tetragonal Nb5Se2 (I4/mmm), Sb_Nb (8-fold site), 1 in 25 | r2SCAN+D3(BJ) | density of states within about 0.4 eV of the Fermi level: 0.654 states/eV per atom